| Formula | System | Method | Remark | Result |
|---|---|---|---|---|
| a 3-atom Ni cluster on bare CoSi2(111), ending in a Si-Co-Si trilayer | lowest flat-lying form | r2SCAN+rVV10 | the flat form isn't level | minimum Ni-Ni interatomic distance in the cluster 2.51 angstrom; min. distance to a surface silicon atom 2.24 angstrom; cluster net charge from Bader analysis -0.60 e; net Hirshfeld spin moment of the cluster 0.9 μB; binding energy of the cluster to the surface, relative to the free cluster in the same frozen geometry (positive if bound) 12.07 eV |
| Ni_5 on W(110)-(2×1)-O (0.5 ML, threefold hollow sites) | most favorable stacked or standing-up configuration | r2SCAN+rVV10 | - | minimum Ni-Ni interatomic distance in the cluster 2.24 angstrom; min. distance to a surface oxygen atom 1.90 angstrom; cluster net charge from Bader analysis 0.08 e; net Hirshfeld spin moment of the cluster 3.1 μB; binding energy of the cluster to the surface, relative to the free cluster in the same frozen geometry (positive if bound) 10.10 eV |
| Ni2 cluster adsorbed on monolayer MoTe₂ | most favorable stacked or standing-up configuration | r2SCAN+rVV10 | an atom lies within the surface | minimum Ni-Ni interatomic distance in the cluster 2.21 angstrom; min. distance to a surface tellurium atom 2.35 angstrom; cluster net charge from Bader analysis -0.58 e; net Hirshfeld spin moment of the cluster 0.0 μB; binding energy of the cluster to the surface, relative to the free cluster in the same frozen geometry (positive if bound) 5.10 eV |
| a 4-atom Ni cluster on TiN(111), with a full layer of F in the places of the next N | lowest heaped or upright form | r2SCAN+rVV10 | an idealized termination | minimum Ni-Ni interatomic distance in the cluster 2.24 angstrom; min. distance to a surface fluorine atom 2.00 angstrom; cluster net charge from Bader analysis 0.81 e; net Hirshfeld spin moment of the cluster 3.2 μB; binding energy of the cluster to the surface, relative to the free cluster in the same frozen geometry (positive if bound) 1.59 eV |